DFT results

ZnRu₆Ta₅ (Cmmm)
functional: DFT-r2SCAN
electron occupation of the 5d subshell per tantalum atom: 3.8
Ta 5d-band center vs. E_F (occupied states): -3.72 eV
electron occupation of the 4d subshell per ruthenium atom: 7.4
Ru 4d-band center vs. E_F (occupied states): -3.54 eV
electron occupation of the 3d subshell per zinc atom: 10
Zn 3d-band center vs. E_F (occupied states): -7.60 eV

Sn₂Si₂O₇ (P-1)
functional: DFT-r2SCAN
electron occupation of the 2p subshell per oxygen atom: 5.1
occupied O 2p band centre relative to the VBM: -4.16 eV

Ga₂Fr₂As₂O₇ (Imm2)
functional: DFT-r2SCAN
electron occupation of the 4s subshell per gallium atom: 0.5
occupied Ga 4s band centre relative to the VBM: -6.20 eV
electron occupation of the 4p subshell per gallium atom: 0.8
occupied Ga 4p band centre relative to the VBM: -3.86 eV
electron occupation of the 4s subshell per arsenic atom: 1.3
occupied As 4s band centre relative to the VBM: -6.85 eV

La₄GeSbN (Cmcm)
functional: r²SCAN+rVV10
electron occupation of the 4p subshell per germanium atom: 3.1
Ge 4p-band center vs. E_F (occupied states): -1.60 eV
electron occupation of the 5s subshell per antimony atom: 1.5
Sb 5s-band center vs. E_F (occupied states): -9.44 eV
electron occupation of the 5p subshell per antimony atom: 3.7
Sb 5p-band center vs. E_F (occupied states): -2.71 eV

C₁₀H₈BrS₈ (C2/c)
functional: r²SCAN+rVV10
electron occupation of the 2p subshell per carbon atom: 3.0
electron occupation of the 1s subshell per hydrogen atom: 0.6
H 1s-band center vs. E_F (occupied states): -6.41 eV
electron occupation of the 3p subshell per sulfur atom: 3.9
electron occupation of the 4p subshell per bromine atom: 5.7
Br 4p-band center vs. E_F (occupied states): -1.23 eV

Ag₆La₅Ba (Cmmm)
functional: DFT-r2SCAN
electron occupation of the 4d subshell per silver atom: 9.7
Ag 4d-band center vs. E_F (occupied states): -5.02 eV

InZn₃Pd₄La₂ (P-4m2)
functional: DFT-r2SCAN
electron occupation of the 5d subshell per lanthanum atom: 2.1
La 5d-band center vs. E_F (occupied states): -2.46 eV
electron occupation of the 4f subshell per lanthanum atom: 0.2
La 4f-band center vs. E_F (occupied states): -1.90 eV
electron occupation of the 4d subshell per palladium atom: 9.4
Pd 4d-band center vs. E_F (occupied states): -3.25 eV

La4Br5Cl (C2/m)
functional: r²SCAN+rVV10
electron occupation of the 3p subshell per chlorine atom: 4.9
Cl 3p-band center vs. E_F (occupied states): -7.74 eV

CuY₃S (Pnma)
functional: DFT-r2SCAN
electron occupation of the 4d subshell per yttrium atom: 2.1
Y 4d-band center vs. E_F (occupied states): -1.90 eV
electron occupation of the 3d subshell per copper atom: 9.7
Cu 3d-band center vs. E_F (occupied states): -3.18 eV
electron occupation of the 3p subshell per sulfur atom: 4.6
S 3p-band center vs. E_F (occupied states): -5.13 eV

Cu₁₀BaP₄ (C2/m)
functional: DFT-r2SCAN
electron occupation of the 5p subshell per barium atom: 6.0
Ba 5p-band center vs. E_F (occupied states): -13.39 eV
electron occupation of the 3d subshell per copper atom: 9.7
Cu 3d-band center vs. E_F (occupied states): -3.27 eV
electron occupation of the 3p subshell per phosphorus atom: 4.4
P 3p-band center vs. E_F (occupied states): -4.19 eV

K4LaAc3Se8 (R-3m)
functional: r²SCAN+rVV10
electron occupation of the 3p subshell per potassium atom: 6.0
occupied K 3p band centre relative to the VBM: -12.66 eV
electron occupation of the 5d subshell per lanthanum atom: 1.7
electron occupation of the 4f subshell per lanthanum atom: 0.2
occupied La 4f band centre relative to the VBM: -0.50 eV
electron occupation of the 6d subshell per actinium atom: 1.8

ScPd8Bi2 (Immm)
functional: DFT-r2SCAN
electron occupation of the 6p subshell per bismuth atom: 3.1
Bi 6p-band center vs. E_F (occupied states): -4.00 eV

Ir₂TlF₁₁ (Ibam)
functional: DFT-r2SCAN
electron occupation of the 6s subshell per thallium atom: 1.9
occupied Tl 6s band centre relative to the VBM: -2.26 eV
electron occupation of the 6p subshell per thallium atom: 0.3
occupied Tl 6p band centre relative to the VBM: -4.82 eV
electron occupation of the 5d subshell per iridium atom: 6.1
occupied Ir 5d band centre relative to the VBM: -4.85 eV

Cr9(PO4)8 (P-1)
functional: r²SCAN+U
electron occupation of the 3d subshell per chromium atom: 4.1
Cr 3d-band center vs. E_F (occupied states): -3.31 eV
electron occupation of the 3p subshell per phosphorus atom: 1.0
P 3p-band center vs. E_F (occupied states): -7.51 eV
electron occupation of the 2p subshell per oxygen atom: 5.0
O 2p-band center vs. E_F (occupied states): -5.39 eV

GaKRb₂As₂ (Ibam)
functional: r²SCAN+rVV10
electron occupation of the 4p subshell per gallium atom: 1.9
electron occupation of the 4s subshell per arsenic atom: 1.6
occupied As 4s band centre relative to the VBM: -9.48 eV
electron occupation of the 4p subshell per arsenic atom: 4.3
occupied As 4p band centre relative to the VBM: -1.27 eV

In3Ga (Imm2)
functional: DFT-r2SCAN
electron occupation of the 4p subshell per gallium atom: 1.8
Ga 4p-band center vs. E_F (occupied states): -3.60 eV

Os₂TlLiO₈ (C2/m)
functional: DFT-r2SCAN
electron occupation of the 6s subshell per thallium atom: 1.9
Tl 6s-band center vs. E_F (occupied states): -4.26 eV
electron occupation of the 6p subshell per thallium atom: 0.4
Tl 6p-band center vs. E_F (occupied states): -5.66 eV
electron occupation of the 5d subshell per osmium atom: 4.8
Os 5d-band center vs. E_F (occupied states): -7.38 eV

Lu₅Si₃B (P6₃/mcm)
functional: DFT-r2SCAN
electron occupation of the 2p subshell per boron atom: 2.3
B 2p-band center vs. E_F (occupied states): -1.66 eV

Ir₅FeW₄ (P4/mmm)
functional: DFT-r2SCAN
electron occupation of the 5d subshell per tungsten atom: 4.9
W 5d-band center vs. E_F (occupied states): -3.34 eV
electron occupation of the 3d subshell per iron atom: 6.5
Fe 3d-band center vs. E_F (occupied states): -3.84 eV
electron occupation of the 5d subshell per iridium atom: 7.9
Ir 5d-band center vs. E_F (occupied states): -3.71 eV

InAuHf (I4/mmm)
functional: DFT-r2SCAN
electron occupation of the 5p subshell per indium atom: 2.1
In 5p-band center vs. E_F (occupied states): -3.21 eV

SmOCl (P4/nmm)
functional: DFT-r2SCAN
electron occupation of the 5d subshell per samarium atom: 1.2
occupied Sm 5d band centre relative to the VBM: -2.09 eV
electron occupation of the 2p subshell per oxygen atom: 4.8
occupied O 2p band centre relative to the VBM: -1.27 eV
electron occupation of the 3p subshell per chlorine atom: 5.5
occupied Cl 3p band centre relative to the VBM: -1.99 eV

Ru₂VTi₃ (P4/mmm)
functional: DFT-r2SCAN
electron occupation of the 3d subshell per titanium atom: 2.8
Ti 3d-band center vs. E_F (occupied states): -2.26 eV
electron occupation of the 3d subshell per vanadium atom: 3.9
V 3d-band center vs. E_F (occupied states): -1.69 eV
electron occupation of the 4d subshell per ruthenium atom: 7.4
Ru 4d-band center vs. E_F (occupied states): -2.95 eV

SrZnCrP₂O₈ (P-1)
functional: r²SCAN+U
electron occupation of the 3d subshell per zinc atom: 9.9
occupied Zn 3d band centre relative to the VBM: -6.84 eV
electron occupation of the 3d subshell per chromium atom: 4.4
occupied Cr 3d band centre relative to the VBM: -1.76 eV
electron occupation of the 3p subshell per phosphorus atom: 1.0
occupied P 3p band centre relative to the VBM: -7.54 eV

MnCuCsBr₆ (P1)
functional: r²SCAN+U+rVV10
electron occupation of the 4p subshell per bromine atom: 5.5
occupied Br 4p band centre relative to the VBM: -1.91 eV

germylpotassium (P2₁/m)
functional: DFT-r2SCAN
electron occupation of the 1s subshell per hydrogen atom: 1.1
occupied H 1s band centre relative to the VBM: -4.21 eV

Ca2ScPt7As3 (I-4m2)
functional: DFT-r2SCAN
electron occupation of the 3d subshell per scandium atom: 1.8
Sc 3d-band center vs. E_F (occupied states): -3.29 eV
electron occupation of the 5d subshell per platinum atom: 9.0
Pt 5d-band center vs. E_F (occupied states): -3.65 eV
electron occupation of the 4s subshell per arsenic atom: 1.7
As 4s-band center vs. E_F (occupied states): -12.24 eV

PuKP₂S₇ (P2₁/c)
functional: DFT-r2SCAN
electron occupation of the 3p subshell per sulfur atom: 4.5
occupied S 3p band centre relative to the VBM: -3.09 eV

GaNiDy (Pnma)
functional: DFT-r2SCAN
electron occupation of the 4p subshell per gallium atom: 2.4
Ga 4p-band center vs. E_F (occupied states): -2.45 eV

Al₂Au₂AgMgY₃ (Amm2)
functional: DFT-r2SCAN
electron occupation of the 4d subshell per yttrium atom: 2.2
Y 4d-band center vs. E_F (occupied states): -2.26 eV
electron occupation of the 4d subshell per silver atom: 9.7
Ag 4d-band center vs. E_F (occupied states): -5.67 eV
electron occupation of the 5d subshell per gold atom: 9.5
Au 5d-band center vs. E_F (occupied states): -5.27 eV

Y₄N₃ (I4/mmm)
functional: DFT-r2SCAN
electron occupation of the 4d subshell per yttrium atom: 1.6
Y 4d-band center vs. E_F (occupied states): -2.87 eV
electron occupation of the 2p subshell per nitrogen atom: 4.2
N 2p-band center vs. E_F (occupied states): -3.52 eV

C₁₈H₃₀O₂₄Zn₃ (C2)
functional: r²SCAN+rVV10
electron occupation of the 2p subshell per oxygen atom: 4.9
occupied O 2p band centre relative to the VBM: -3.59 eV

cubic In₅AgS₈
functional: DFT-r2SCAN
electron occupation of the 4d subshell per silver atom: 9.8
occupied Ag 4d band centre relative to the VBM: -2.68 eV
electron occupation of the 5s subshell per indium atom: 0.9
occupied In 5s band centre relative to the VBM: -6.13 eV
electron occupation of the 5p subshell per indium atom: 1.5
electron occupation of the 3p subshell per sulfur atom: 4.7